{"formula": "amorphous SiO2 slab with an areal density of 4.1 OH per nm²", "case": "etch step (*O)SiF3 + HF(g) + H2O(g) → *OH + H2O(g) + SiF4(g) (HF breaking the last Si-O back bond, with H2O as the proton's relay; once the site has reacted with 1 HF), initial first coordination shell of one Si: F at 1.56, 1.57, 1.57 Å and O at 1.59 Å, in-plane cell area 1.45 nm²", "xc": "ωB97M-V//r2SCAN+rVV10 with a CCSD(T) cluster correction", "remark": "not checked against measurements; one patch of a glass that a learned potential made; one site of one small amorphous model; the surface is metastable, as it has a lower form", "joint adsorption energy of both molecules prior to reaction, with negative values for bound states [eV]": -1.15, "reaction energy at infinite separation of both reactants and products [eV]": -0.08, "reaction energy before product desorption, relative to the separated reactants [eV]": -0.94, "combined desorption energy of the two gas-phase products [eV]": 0.86}